Calculated properties

r²SCAN ΔSCF on r²SCAN+rVV10 geometries run on (2×2)-O/Ru(0001) (0.25 ML, hcp hollow), C atom (in C14H17Ru; bonded to 2 H and C, and to 2 Ru of the surface) of the adsorbed product of the step Ru(EtCp)2 → C14H17Ru* + H* (Ru(EtCp)2 dissociates at a C-H bond of an ethyl's CH3), at a coverage of 0.99/nm² (remark: not checked against measurements; the product may have lower forms) finished: core-level C 1s binding-energy shift (relative to C bonded to H, 2 C and Ru in gaseous Ru(EtCp)2, the lower in binding energy of 2 such, after adding the adsorbate-free surface's work function) = -1.06 eV, initial-state part of the C 1s shift (relative to C bonded to H, 2 C and Ru in gaseous Ru(EtCp)2, the lower in binding energy of 2 such, after adding the adsorbate-free surface's work function) = 1.39 eV, final-state (screening) part of the C 1s shift (relative to C bonded to H, 2 C and Ru in gaseous Ru(EtCp)2, the lower in binding energy of 2 such, after adding the adsorbate-free surface's work function) = -2.45 eV
r2SCAN run on polar o-ZrO2 co-doped with cation-site La (3.12%) and anion-site H (1.56%), stress-free, single Zr31LaO63H special quasirandom structure, collective polarization reversal through the Pbcm intermediate with oxygen crossing the cation planes (remark: the same calculation in r2SCAN+rVV10 missed its lab check; real films switch at far lower fields) finished: intrinsic coercive field from max. dE/dP along the path, forward switching = 14.4 MV/cm, intrinsic coercive field from the maximum slope of the switching path, backward = 14.4 MV/cm
HSE06 ΔSCF on r²SCAN geometries run on amorphous indium gallium zinc oxide with an atomic ratio of In:Ga:Zn = 3:2:1, O atom (neighbours In at 2.02 Å (which has 4 O), In at 2.09 Å (5 O), In at 2.16 Å (5 O); 2.61 Å from the defect) at an O vacancy (charge 0; the missing O was bonded to 1 In, 1 Ga and 1 Zn; nearest metals Zn at 1.6 Å, Ga at 1.6 Å, In at 2.2 Å, Ga at 3.2 Å and Ga at 3.7 Å) (remark: not checked against measurements; a learned potential made the glass) finished: O 1s binding energy relative to the average for oxygen in the defect-free film = -0.15 eV
HSE06 run on α-alumina, carbon-silicon pair (C_O–Si_Al), charge 0, spin 1/2, about C1 symmetry, nucleus: O with 4 Al at 1.86 to 1.97 Å, 2.73 Å from the atom with the most spin finished: a_iso(¹⁷O) = -28.1 MHz, anisotropic ¹⁷O hyperfine coupling constant b (A∥ = a + 2b) = -5.84 MHz, ¹⁷O CQ = 2.36 MHz, ηQ = 0.49, Voronoi spin population of the atom = 0.040 electrons, PAW-sphere s spin population of the atom = 0.003 electrons
HSE06 ΔSCF on r²SCAN+rVV10 geometries run on amorphous SiO2 with 4.1 Si-CH3 per nm², Hf atom (in C12H28HfO4; bonded to 4 O, and to O of the surface) of reacted Hf(OiPr)4 (split into C9H21HfO3 (on O) and C3H7O (on Si)), coverage 0.34 per nm² (remark: its lab check passed, but had no case like this; one small patch, and a learned potential made the glass; its calibration, in a metal, may not carry over; other products may be lower; less sure for a transition metal in a compound) finished: Hf 4f7/2 core ionization energy (relative to the vacuum level of the surface with no adsorbate, calibrated using one experimental peak) = 21.26 eV
rev-vdW-DF2 run on Pt(CH3)2(CO)2* → Pt(CH2)(CH3)(CO)2* + H* elementary reaction on Si-terminated PtSi ((011) facet, axes b < a < c) with an Si precoverage of 15.8 per nm², 1.58 nm² surface supercell (remark: the surface itself rearranges; the search may have missed a lower arrangement of the layer; a lower path, on which other bonds change too, may exist) finished: C-H bond length in the transition state (breaking bond) = 1.46 Å, magnitude of the imaginary frequency at the transition state in the rigid-slab approximation = 1181 cm^-1, net adsorbate charge at the transition state from Bader analysis = -0.60 e, zero-point energy correction to the forward activation energy = -0.18 eV
PBEsol run on fcc Ir Σ5(001) twist GB with Cl solute, 1.35 solutes per nm² of boundary (remark: the same calculation in r2SCAN missed its lab check) finished: strongest-binding-site segregation energy, relative to the most stable site in bulk Ir (negative if bound) = -1.90 eV
r2SCAN run on amorphous Ga-Zn oxide (Ga:Zn = 2:1), 21 non-hydroxyl O atoms (those within 4 Å of the defect) at an O vacancy holding two H (charge +2; as one H on metal and a hydroxyl; the missing O was bonded to 2 Ga and 1 Zn; nearest metals Ga at 1.7 Å, Zn at 2.0 Å, Ga at 2.5 Å, Zn at 2.9 Å and Ga at 3.1 Å) (remark: not checked against measurements; a learned potential made the glass; includes a lasting rearrangement of the glass; without the cell's charged background, about 0.2 eV higher per unit of positive charge) finished: average defect-induced change in the initial-state O 1s binding energy of the same atoms = 0.09 eV
HSE06 run on V_O defect in amorphous In-Si oxide, In/Si = 5/1, Fermi level at the conduction band edge, relative to ½O2 (remark: a learned potential made the glass; not checked against measurements) finished: SD of E_form over sites (charge state +2) = 0.79 eV
HSE06 on r²SCAN geometries run on amorphous indium gallium zinc oxide with an atomic ratio of In:Ga:Zn = 1:3:6, O atom (bonded to 1 In, 1 Ga and 1 Zn; 2.90 Å from the defect) at an O vacancy holding one H (charge +1; as H on metal; the missing O was bonded to 1 Ga and 3 Zn; nearest metals Zn at 1.7 Å, Zn at 2.1 Å, Ga at 2.7 Å, Zn at 2.7 Å and Ga at 3.5 Å) (remark: such values missed their lab check; a learned potential made the glass) finished: electric quadrupole coupling constant C_Q of the O-17 nucleus = 5.31 MHz
HSE06 run on aluminum nitride (AlN), boron-lithium pair (B_Al–Li_Al), charge state 0, total spin 1, approximate point group C1 finished: total spin population on the Al atoms = 0.01 electrons, total spin population on the B atoms = -0.01 electrons, total spin population on the Li atoms = 0.06 electrons, total spin population on the N atoms = 1.95 electrons
r2SCAN run on O vacancy near the SiO2/Si0.75Ge0.25(001) interface, Si0.75Ge0.25 coherently strained to Si, 2.0 Å into the amorphous SiO2 from interface 1, total charge 0, reaction: Si-Si + NH3 → Si-NH2 + H-Si (remark: one path at one site in one model; an end point may not be fully relaxed; may include a change elsewhere in the stack; the path dips below its end; not checked against measurements) finished: EFS relative to neutral site + NH3(g) = -0.19 eV